Calculated properties

We ran GGA-PBEsol on chalcopyrite AgGaS2 in I-42d and found that its shear modulus (VRH average) is 21.90 GPa, its isotropic Young's modulus in the Voigt–Reuss–Hill (VRH) scheme is 59.69 GPa, its elastic stiffness coefficient c11 is 94.11 GPa, its elastic stiffness coefficient c12 is 65.05 GPa, its elastic stiffness coefficient c13 is 62.61 GPa and its elastic stiffness coefficient c33 is 85.49 GPa. When AgGaS2 (I-42d) is measured, the shear modulus is 19 GPa, the Young's modulus is 52 GPa, the C11 is 87.9 GPa (tetragonal, single crystal, 298 K), the C12 is 58.4 GPa (tetragonal, single crystal, 298 K), the C13 is 59.2 GPa (chalcopyrite, Brillouin scattering) and the C33 is 75.8 GPa (chalcopyrite, Brillouin scattering).
We ran EAM (force field) on Al1 Cu1 Ti1 in #156 and found that its shear modulus (VRH average) is 32.92 GPa, its isotropic Young's modulus in the Voigt–Reuss–Hill (VRH) scheme is 87.94 GPa, its elastic stiffness coefficient c11 is 148.0 GPa, its elastic stiffness coefficient c12 is 70.15 GPa, its elastic stiffness coefficient c13 is 52.33 GPa and its elastic stiffness coefficient c33 is 157.9 GPa.